Calculated properties

thermal atomic layer deposition of Mo on Mo(110) from MoCl5 and H2, with MoCl5 dosed first, doses: 10 Pa for 2 s then 100 Pa for 10 s, with 5 s purges / a mean-field microkinetic model on optB88-vdW//rev-vdW-DF2 (worse than guessing on published processes) (remark: this model missed its lab check; no growth of Mo, with solid MoCl2 favoured; that may be false, as this functional puts deposition too far uphill) / net Mo atom uptake per ALD cycle at 100 °C: 0.00 atoms/nm² / net Mo atom uptake per ALD cycle at 200 °C: 0.00 atoms/nm² / net Mo atom uptake per ALD cycle at 300 °C: 0.00 atoms/nm²